PdAl4Si in No. 141 | BLYP | computed band gap: 0.0 eV
HfTaW4 in No. 65 | GGA-PBEsol | resistivity at 300 K: 7 μΩ cm